DFT results

Q: What does r2SCAN+rVV10 give for orthorhombic KCrCl3 in Pnma, #62?
A: The volume is 23.3 Å³/atom.